Calculated properties

compound	space group	system	theory	remark	result
Pd2FeMn	Pmmm	on the lattice of MnFeNi2	GGA-PBE	-	average nearest-neighbor distance 2.525 Å; average Pd-site bond length (12 nearest neighbors) 2.562 Å
epsilon-SnAg3	-	+1.6% uniaxial strain along [001], other dimensions held	GGA-PBE	-	average nearest-neighbor distance 2.999 Å; shortest bond length from Sn to its first coordination sphere 3.017 Å; maximum distance from Sn to its first-shell neighbors 3.076 Å
NiCo4Si10	R-3m	+3% shear strain between [1-100] and [0001]	r²SCAN	-	average nearest-neighbor distance 2.285 Å; shortest bond length from Ni to its first coordination sphere 2.309 Å; maximum distance from Ni to its first-shell neighbors 2.360 Å
InMo2Zr2Te8	Imm2	+1% biaxial strain in the (001) plane, other dimensions held	GGA-PBE	-	average nearest-neighbor distance 2.773 Å; shortest bond length from Mo to its first coordination sphere 2.699 Å; maximum distance from Mo to its first-shell neighbors 3.303 Å
CaSi2	P4332	on the lattice of SrSi2	GGA-PBE	-	average nearest-neighbor distance 2.687 Å; average Ca-site bond length (8 nearest neighbors) 3.280 Å
ZnBaSbF	P4/nmm	on the lattice of BaZnAsF	GGA-PBE	-	average nearest-neighbor distance 2.651 Å; average Sb-site bond length (4 nearest neighbors) 2.699 Å
MgSr	Pm-3m	on the lattice of SrCd	GGA-PBEsol	-	average nearest-neighbor distance 3.446 Å; average Mg-site bond length (8 nearest neighbors) 3.446 Å
Al4N3As	P3m1	on the lattice of Al4N3P	r²SCAN+D3(BJ)	-	average nearest-neighbor distance 2.004 Å; average distance from the As site to the atoms in its nearest-neighbour shell 2.691 Å
TeI	-	sheet, +0.75% biaxial strain in its plane	GGA-PBEsol	-	average nearest-neighbor distance 2.890 Å; height difference Δz between the highest and lowest atoms 4.541 Å; shortest bond length from I to its first coordination sphere 2.774 Å; maximum distance from I to its first-shell neighbors 3.583 Å
Ge3Si11	Imm2	+3% uniaxial strain along [100], other dimensions held	GGA-PBEsol	-	average nearest-neighbor distance 2.383 Å; shortest bond length from Si to its first coordination sphere 2.369 Å; maximum distance from Si to its first-shell neighbors 2.427 Å
PbZrBa2O6	P4/mmm	on the lattice of Ba2TiPbO6	GGA-PBEsol	-	average nearest-neighbor distance 2.228 Å; average Zr-site bond length (6 nearest neighbors) 2.057 Å
IrTi2HfSi4	Pm	+3% biaxial strain in the (001) plane, other dimensions held	GGA-PBEsol	-	average nearest-neighbor distance 2.562 Å; shortest bond length from Ti to its first coordination sphere 2.549 Å; maximum distance from Ti to its first-shell neighbors 2.824 Å
Hf5Ta3Si8	Pmm2	on the lattice of Ta3Ti5Si8	GGA-PBE	-	average nearest-neighbor distance 2.601 Å; average Hf-site bond length (12 nearest neighbors) 2.807 Å
Ti4PtZn	C2/m	on the lattice of Zr4PtZn	LDA	-	average nearest-neighbor distance 2.867 Å; average distance from the Ti site to the atoms in its nearest-neighbour shell 3.095 Å
CuTe2Cl	-	atomically thin sheet, +2.4% biaxial strain in its plane	GGA-PBEsol	-	average nearest-neighbor distance 2.411 Å; height difference Δz between the highest and lowest atoms 2.654 Å; shortest bond length from Te to its first coordination sphere 2.520 Å; maximum distance from Te to its first-shell neighbors 2.861 Å
HfSiC2	P3m1	+0.75% shear strain between [1-100] and [0001]	GGA-PBE	-	average nearest-neighbor distance 1.991 Å; shortest bond length from Hf to its first coordination sphere 2.097 Å; maximum distance from Hf to its first-shell neighbors 2.233 Å
cupric oxide	P42/mmc	+3% biaxial strain in the (001) plane, other dimensions held	GGA-PBE	-	average nearest-neighbor distance 1.999 Å; shortest bond length from Cu to its first coordination sphere 1.999 Å; maximum distance from Cu to its first-shell neighbors 1.999 Å
CdLiP	F-43m	on the lattice of LiZnP	GGA-PBEsol	-	average nearest-neighbor distance 2.457 Å; average Cd-site bond length (4 nearest neighbors) 2.457 Å
Sb4SSe3Te2	-	sheet	GGA-PBE	-	average nearest-neighbor distance 2.872 Å; height difference Δz between the highest and lowest atoms 7.090 Å; lattice parameter a 4.124 Å; unit cell dimension b 7.144 Å; average Sb-site bond length (6 nearest neighbors) 2.940 Å
Si6C5Ge	Cm	+3% shear strain between [100] and [010]	GGA-PBE	-	average nearest-neighbor distance 1.930 Å; shortest bond length from Si to its first coordination sphere 1.859 Å; maximum distance from Si to its first-shell neighbors 2.029 Å
Nb2AsP	Imm2	+1.6% biaxial strain in the (001) plane, other dimensions held	GGA-PBEsol	-	average nearest-neighbor distance 2.569 Å; shortest bond length from As to its first coordination sphere 2.619 Å; maximum distance from As to its first-shell neighbors 2.627 Å
Ba2TiTaO6	P4/mmm	+2.25% shear strain between [100] and [001]	GGA-PBE	-	average nearest-neighbor distance 2.178 Å; shortest bond length from Ta to its first coordination sphere 2.015 Å; maximum distance from Ta to its first-shell neighbors 2.037 Å
GaIn2Sb3	I-4m2	+3% biaxial strain in the (001) plane, other dimensions held	GGA-PBE	-	average nearest-neighbor distance 2.852 Å; shortest bond length from In to its first coordination sphere 2.907 Å; maximum distance from In to its first-shell neighbors 2.910 Å
Ni6PtFe	Fm-3m	+2% biaxial strain in the (111) plane, other dimensions held	GGA-PBE	-	average nearest-neighbor distance 2.566 Å; shortest bond length from Pt to its first coordination sphere 2.566 Å; maximum distance from Pt to its first-shell neighbors 2.600 Å
MoHfNb2S4Se4	-	atomically thin sheet	GGA-PBE	-	average nearest-neighbor distance 2.516 Å; height difference Δz between the highest and lowest atoms 3.485 Å; lattice parameter a 3.412 Å; unit cell dimension b 11.80 Å; average Nb-site bond length (6 nearest neighbors) 2.538 Å
Sn4Te3Se	-	atomically thin sheet	GGA-PBE	-	average nearest-neighbor distance 2.857 Å; height difference Δz between the highest and lowest atoms 3.160 Å; lattice parameter a 8.993 Å; unit cell dimension b 9.165 Å; average distance from the Sn site to the atoms in its nearest-neighbour shell 3.131 Å
Al2InScN4	I-4	+2.4% uniaxial strain along [001], other dimensions held	GGA-PBEsol	-	average nearest-neighbor distance 1.973 Å; shortest bond length from N to its first coordination sphere 1.918 Å; maximum distance from N to its first-shell neighbors 2.174 Å
Li4SiGeO6	Cm	+2.4% uniaxial strain along [001], other dimensions held	GGA-PBEsol	-	average nearest-neighbor distance 1.763 Å; shortest bond length from Si to its first coordination sphere 1.612 Å; maximum distance from Si to its first-shell neighbors 1.703 Å
Hf2TaN3	P-6m2	on the lattice of TaNb2N3	GGA-PBEsol	-	average nearest-neighbor distance 2.199 Å; average Hf-site bond length (6 nearest neighbors) 2.234 Å
beta-AuTi3	Pm-3n	+1.6% biaxial strain in the (001) plane, other dimensions held	r²SCAN	-	average nearest-neighbor distance 2.637 Å; shortest bond length from Ti to its first coordination sphere 2.544 Å; maximum distance from Ti to its first-shell neighbors 3.159 Å
fcc rhodium	-	-	GGA-PBE	doubtful	average nearest-neighbor distance 2.708 Å
Mo2Zr2Te3Se5	-	atomically thin sheet	GGA-PBE	-	average nearest-neighbor distance 2.648 Å; height difference Δz between the highest and lowest atoms 3.929 Å; lattice parameter a 7.176 Å; unit cell dimension b 12.41 Å; average Mo-site bond length (6 nearest neighbors) 2.644 Å